Calculations on a Zn atom (with a share of the trapped electrons; neighbours O at 1.93, 1.94 and 2.03 Å; nearest metal In at 2.64 Å; 1.99 Å from the defect) at an O vacancy holding one H (charge -1; as H on metal; the missing O was bonded to 1 In, 1 Ga and 1 Zn; nearest metals In at 2.0 Å, Zn at 2.0 Å, Ga at 2.0 Å, Ga at 3.0 Å and Zn at 3.7 Å) in amorphous InGaZnO₄ with a low mass density of 4.75 g cm⁻³ with HSE06 on r²SCAN geometries (remark: such values missed their lab check; a learned potential made the glass; it may ionize in a larger cell; metals trap two of the electrons, and in HSE06 such forms are almost never as stable as charge +1) yield a quadrupole coupling C_Q of ⁶⁷Zn of -12.1 MHz and a field-gradient asymmetry η of 0.10.